DFT results

DD-PBE0 on HSE06 geometries run on bixbyite indium oxide in Ia-3, oxygen-site sulfur, charge +1, spin 1/2, about C1 symmetry, nucleus: O with 4 In at 2.23 to 2.34 Å and 1 S at 2.38 Å, 2.38 Å from the atom with the most spin (remark: this charge is never the stable one) finished: isotropic ¹⁷O HFCC = -92.8 MHz, anisotropic ¹⁷O hyperfine coupling constant b (A∥ = a + 2b) = -64.3 MHz, ¹⁷O CQ = -5.71 MHz, local spin population from Voronoi analysis = 0.397 electrons
r2SCAN run on beta-gallium oxide in C2/m, complex of gallium-site silicon and oxygen-site carbon, defect charge -1, 4-fold O site (O–Ga 1.87–2.07 Å) and 4-fold Ga site (Ga–O 1.84–1.87 Å) (remark: such values missed their lab check, which had only other elements) finished: Ga 2p binding energy shift relative to defect-free bulk in the initial-state approximation (single atom 2.5 Å from the defect centre) = -0.90 eV, mean initial-state Ga 2p binding energy shift of 2 atoms at 2.6 Å from the defect centre, relative to the pristine crystal = -0.96 eV, Ga 2p binding energy shift relative to defect-free bulk in the initial-state approximation (single atom 3.1 Å from the defect centre) = -0.07 eV